First-principles data

1. Zr(NH3)F4 (P-1): r2SCAN+rVV10 vibrational Helmholtz energy A<sub>vib</sub> at 50 K 151 meV per atom, vibrational Helmholtz energy A<sub>vib</sub> at 100 K 150 meV per atom, vibrational Helmholtz energy A<sub>vib</sub> at 200 K 142 meV per atom, vibrational Helmholtz energy A<sub>vib</sub> at 298 K 129 meV per atom, vibrational Helmholtz energy A<sub>vib</sub> at 600 K 57 meV per atom, vibrational Helmholtz energy A<sub>vib</sub> at 1000 K -83 meV per atom
2. Ba<sub>3</sub>As<sub>2</sub>O (Pbam), temperature: 300 K: r2SCAN+rVV10 κ<sub>L</sub> along a 0.80 W/mK, lattice thermal conductivity along [010] 0.72 W/mK, κ<sub>ph</sub> ∥ c 1.4 W/mK
3. U<sub>2</sub>Na<sub>2</sub>SiO<sub>8</sub>F<sub>2</sub> (I4<sub>1</sub>/amd), electron transport: HSE06 with spin–orbit coupling (remark: The electrons are so heavy that they may hop rather than move in bands, which the calculation assumes) S (600 K, doping 1e+18 cm⁻³) -841 μV/K, S (600 K, doping 1e+19 cm⁻³) -642 μV/K, S (600 K, doping 1e+20 cm⁻³) -444 μV/K, S (600 K, doping 1e+21 cm⁻³) -243 μV/K
4. PrKS<sub>2</sub> (R-3m), p-type conduction: r2SCAN with spin–orbit coupling S (600 K, doping 1e+18 cm⁻³) 669 μV/K, S (600 K, doping 1e+19 cm⁻³) 472 μV/K, S (600 K, doping 1e+20 cm⁻³) 286 μV/K, S (600 K, doping 1e+21 cm⁻³) 152 μV/K
5. BiZnBa<sub>2</sub>P (P2<sub>1</sub>/m), temperature: 300 K: r2SCAN+rVV10 κ<sub>lat</sub> 1.6 W/mK, isotopically pure lattice thermal conductivity 1.6 W/mK, lattice thermal conductivity including grain-boundary scattering (100 nm grains) 1.1 W/mK, lattice thermal diffusivity (D<sub>lat</sub>) 1.4 mm²/s, isochoric heat capacity Cv 1.16 MJ/(m³ K), heat-capacity-weighted anharmonic linewidth-to-frequency ratio in percent 1.7
6. MgMnGa2O6 (R3): r2SCAN+U root mean square atomic displacement (O, ∥ c, 298 K) 0.069 angstrom, rms displacement of O perpendicular to c at 298 K 0.064 angstrom
7. calcium boride (Pm-3m): r2SCAN calcium phonon band centre 127 cm^-1, boron phonon band centre 704 cm^-1
8. Mn<sub>2</sub>Ge (P6<sub>3</sub>/mmc): r2SCAN vibrational Helmholtz energy A<sub>vib</sub> at 50 K 30 meV per atom, vibrational Helmholtz energy A<sub>vib</sub> at 100 K 27 meV per atom, vibrational Helmholtz energy A<sub>vib</sub> at 200 K 8 meV per atom, vibrational Helmholtz energy A<sub>vib</sub> at 298 K -21 meV per atom, vibrational Helmholtz energy A<sub>vib</sub> at 600 K -155 meV per atom, vibrational Helmholtz energy A<sub>vib</sub> at 1000 K -391 meV per atom
9. ordered Hg<sub>0.5</sub>Cd<sub>0.5</sub>Te (Cm): HSE06 with spin–orbit coupling intrinsic charge-carrier density (n<sub>i</sub>, 300 K) 2.6e+14 cm^-3, intrinsic charge-carrier density (n<sub>i</sub>, 600 K) 7e+16 cm^-3, intrinsic charge-carrier density (n<sub>i</sub>, 900 K) 6.1e+17 cm^-3
10. strontium metavanadate (Pnma), temperature: 300 K: r2SCAN κ<sub>L</sub> along a 2.3 W/mK, lattice thermal conductivity along [010] 6.6 W/mK, κ<sub>ph</sub> ∥ c 1.7 W/mK
11. BiMg<sub>2</sub>SrSb (P3m1): r2SCAN powder d<sub>eff</sub> 9.26 pm/V, maximum second-order NLO coefficient d for co-polarized fundamental and SH waves 17.6 pm/V, Miller δ 0.016 pm/V
12. IrSrGe<sub>3</sub> (I4mm): r2SCAN per-axis rms displacement of Sr atoms from equilibrium at 0 K 0.042 angstrom, per-axis rms displacement of Ir atoms from equilibrium at 0 K 0.030 angstrom, per-axis rms displacement of Ge atoms from equilibrium at 0 K 0.043 angstrom
13. GaLi<sub>5</sub>S<sub>4</sub> (P2<sub>1</sub>/m), p-type conduction: HSE06 with spin–orbit coupling maximum power factor divided by relaxation time at 600 K with a Seebeck coefficient magnitude of at least 100 μV/K 15 ×10¹⁰ W/(m K² s)
14. MoTaN (P4/nmm): PBEsol with spin–orbit coupling a-axis resistivity at 300 K 8.3 μΩ cm, resistivity ρ<sub>c</sub> at T = 300 K 52 μΩ cm
15. mercury cobalt thiocyanate (I-4): r2SCAN and HSE06 highest longitudinal piezoelectric constant e 0.03 C/m², magnitude of the hydrostatic piezoelectric coefficient d<sub>h</sub> 0.0 pC/N, (k_t²)_max 0.0 %, largest squared electromechanical coupling factor for thickness-shear vibration 1.4 %, maximum effective transverse piezoelectric stress constant of a clamped thin film 0.09 C/m², largest piezoelectric energy harvesting (PEH) figure of merit 0.18 GPa
16. Hf<sub>2</sub>La<sub>2</sub>O<sub>5</sub>Te<sub>2</sub> (I4/mmm): r2SCAN+rVV10 (remark: without LO-TO splitting) top zone-centre optical mode 864 cm^-1
17. ordered MoSe<sub>0.5</sub>S<sub>1.5</sub> (P3m1): r2SCAN with spin–orbit coupling (remark: The undoped crystal's own electrons and holes change the coefficient by 10 μV/K or more up to 10¹⁹ per cm³ at 900 K, and the second set's often at heavier doping and lower temperature too. Those values hang on the gap, and on giving electrons and holes the same relaxation time. r2SCAN usually makes a gap too narrow. HSE06 gives these bands a gap of 1.16 eV) intrinsic Seebeck coefficient at 600 K with DOS scattering 190 μV/K, intrinsic Seebeck coefficient at 900 K with DOS scattering 169 μV/K
18. gadolinium orthoaluminate perovskite (Pnma): r2SCAN thermal pressure slope ∂P<sub>th</sub>/∂T along a at 300 K 2.8 MPa/K, thermal pressure coefficient along the b axis at 300 K 4.5 MPa/K, thermal pressure coefficient along the c axis at 300 K 5.0 MPa/K
19. MgMo<sub>2</sub>O<sub>10</sub>P<sub>2</sub> (P-1): r2SCAN+U magnesium phonon band centre 322 cm^-1, molybdenum phonon band centre 242 cm^-1, phosphorus phonon band centre 647 cm^-1, oxygen phonon band centre 503 cm^-1
20. Al<sub>2</sub>BaP<sub>2</sub> (P2<sub>1</sub>/c), temperature: 300 K: r2SCAN κ<sub>lat</sub> 3.3 W/mK, isotopically pure lattice thermal conductivity 3.3 W/mK, lattice thermal conductivity including grain-boundary scattering (100 nm grains) 1.9 W/mK, lattice thermal diffusivity (D<sub>lat</sub>) 2.2 mm²/s, isochoric heat capacity Cv 1.51 MJ/(m³ K), heat-capacity-weighted anharmonic linewidth-to-frequency ratio in percent 1.3
21. Zn<sub>2</sub>MoO<sub>7</sub>Te (P2<sub>1</sub>): r2SCAN (remark: signs depend on the cell's orientation) piezoelectric stress constant (e<sub>34</sub>) 0.19 C/m², piezoelectric stress constant (e<sub>36</sub>) 0.14 C/m²
22. wurtzite indium monophosphide, p-type conduction: r2SCAN with spin–orbit coupling maximum power factor divided by relaxation time at 300 K with a Seebeck coefficient magnitude of at least 100 μV/K 6.5 ×10¹⁰ W/(m K² s), maximum power factor divided by relaxation time at 600 K with a Seebeck coefficient magnitude of at least 100 μV/K 24 ×10¹⁰ W/(m K² s)
23. CrAsSe<sub>3</sub> (Pnma), temperature: 600 K: r2SCAN+rVV10 a-axis κ<sub>ph</sub> within one 100 nm crystallite 0.64 W/mK, grain-interior phonon thermal conductivity parallel to b at 100 nm grain size 3.0 W/mK, lattice thermal conductivity κ<sub>L</sub> of an individual 100 nm crystallite along the c axis 0.35 W/mK
24. cesium silicofluoride (Fm-3m), electron transport: HSE06 with spin–orbit coupling S (300 K, doping 1e+18 cm⁻³) -409 μV/K, S (300 K, doping 1e+19 cm⁻³) -218 μV/K, S (300 K, doping 1e+20 cm⁻³) -71 μV/K